ScURe4 in P63mc was studied in mBEEF, where its net magnetic moment μ equals 0.35 Bohr magnetons per atom.

Within DFT (r2SCAN), the (001) surface of PaCl4 (protactinium tetrachloride) in I4_1/amd, no. 141 (slab thickness = 9.4 Å) is found to have a net magnetic moment μ of 0.20 Bohr magnetons per atom.